Simulation summary

Within r²SCAN-D4//ωB97X-D3(BJ), the gas-phase dissociative ionization e⁻ + Sb(OEt) → Sb⁺ + OEt + 2 e⁻ (remark: not checked against measurements; an atom's spin-orbit lowering may be too small; a structure keeps a stray imaginary mode) is found to have a thermodynamic energy threshold E_thr at 0 K of 11.25 eV.
Within RPBE//rev-vdW-DF2, loss of one H atom from adsorbed CH3N(CH3)CH2CHNCH3 to the surface, forming CH3N(CH3)CH2CNCH3* and H*, on Si-terminated CoSi2(111) is found to have an ETS − EIS, with the adsorbed reactant as initial state of 0.46 eV and a transition-state energy relative to the gas-phase reactant of 0.11 eV.